Computed values

Compound, Case, Functional, Remark, Quadrupole coupling C_Q of ⁶⁷Zn [MHz]
a-InGaZnO4 obtained at a quenching rate of 270 K ps⁻¹, "Zn atom (bonded to 4 O; 3.94 Å from the defect) at interstitial H (charge -1; as H on metal; nearest metals Zn at 1.6 Å, In at 1.8 Å, Ga at 2.5 Å, Zn at 3.0 Å and In at 3.2 Å)", LAK on r2SCAN geometries, such values missed their lab check; a learned potential made the glass; usually not the lowest form at this charge, 23.8